At the rev-vdW-DF2 level, SiF2I adsorbed on Si-terminated tetragonal MoSi2(112) (remark: some starts fell apart, so it may be short-lived) shows a nearest-neighbour distance from adsorbate Si to surface Si of 2.34 angstrom, a d_max(F-Si) within the adsorbate of 1.61 angstrom and an internal Si-I bond length of the adsorbate of 2.48 angstrom.
According to rev-vdW-DF2, SiF adsorbed on silicon-terminated C54-TiSi2(111) after deposition of 17.6 at./nm² of silicon (A = 1.36 nm²) (remark: the surface itself rearranges; the layer rearranges into a lower form than its reference; the layer has a lower arrangement that the search missed; the search may have missed a lower arrangement of the layer) has a nearest-neighbour distance from adsorbate Si to surface Si of 2.34 angstrom and an internal F-Si bond length of the adsorbate of 1.62 angstrom.
At the rev-vdW-DF2 level, SiH3Cl(ads) on TaSi2(10-12) with Si termination shows a nearest-neighbour distance from adsorbate Si to surface Si of 2.63 angstrom, a shortest Si–Ta bond length between adsorbate and surface of 2.70 angstrom, a shortest H–Ta bond length between adsorbate and surface of 1.90 angstrom, a d_max(Si-H) within the adsorbate of 1.72 angstrom and an internal Si-Cl bond length of the adsorbate of 2.12 angstrom.
At the rev-vdW-DF2 level, SiF2 on Si-terminated tetragonal WSi2(112) shows a nearest-neighbour distance from adsorbate Si to surface Si of 2.29 angstrom, a shortest Si–W bond length between adsorbate and surface of 2.51 angstrom and an internal F-Si bond length of the adsorbate of 1.61 angstrom.
At the rev-vdW-DF2 level, SiCl on the Ni/Si-terminated (111) surface of NiSi shows a nearest-neighbour distance from adsorbate Si to surface Si of 2.37 angstrom, a shortest Si–Ni bond length between adsorbate and surface of 2.52 angstrom and an internal Si-Cl bond length of the adsorbate of 2.10 angstrom.
According to rev-vdW-DF2, SiN(CH3)2 adsorbed on Si-terminated NbSi2(10-12) has a nearest-neighbour distance from adsorbate Si to surface Si of 2.52 angstrom, a shortest Si–Nb bond length between adsorbate and surface of 2.60 angstrom, an internal C-N bond length of the adsorbate of 1.46 angstrom and an internal N-Si bond length of the adsorbate of 1.71 angstrom.
According to rev-vdW-DF2, SiBr adsorbed on the Si-terminated TiSi(210) surface (b < c < a) (remark: some starts fell apart, so it may be short-lived) has a nearest-neighbour distance from adsorbate Si to surface Si of 2.39 angstrom, a shortest Si–Ti bond length between adsorbate and surface of 2.58 angstrom, a shortest Br–Ti bond length between adsorbate and surface of 2.59 angstrom and an internal Si-Br bond length of the adsorbate of 2.43 angstrom.
According to rev-vdW-DF2, SiHI2 adsorbed on Si-terminated NiSi2(111) has a nearest-neighbour distance from adsorbate Si to surface Si of 2.34 angstrom, an internal I-Si bond length of the adsorbate of 2.48 angstrom and an internal Si-H bond length of the adsorbate of 1.50 angstrom.